First-principles data

At the r²SCAN shifted to the HSE06 gap level, HgIr₂O₆ in C2/m, monoclinic shows a static index of refraction (electronic only) of 4.50, an electronic part of the relative permittivity (ε_el) of 20.3, an index of refraction at 589 nm of 1.55, a long-wavelength Δn of 2.471, a Δn at 589 nm of 0.658 and a photon energy at which the direct absorption coefficient reaches 1 μm⁻¹ of 0.97 eV.
At the r²SCAN+rVV10 level, SrPdBi₃ in Pmn2₁, orthorhombic shows an abs. cross section per particle volume (small sphere in water, 400–700 nm) of 17 μm²/μm³ and an abs. cross section per particle volume (small sphere in water, 700–1350 nm) of 6.2 μm²/μm³.
At the r2SCAN meta-GGA level, Sr₃Ni₇N₄ in Immm, orthorhombic shows a 3d-projected electron count per Ni site in the occupied bands of 8.7, a DOS-weighted average of E − E_F over occupied Ni 3d states of -1.91 eV, a 2p-projected electron count per N site in the occupied bands of 4.5 and a DOS-weighted average of E − E_F over occupied N 2p states of -5.05 eV.
At the r2SCAN meta-GGA level, HfZrBiP in P-3m1 shows a DOS at the Fermi level of 0.25 per eV per atom.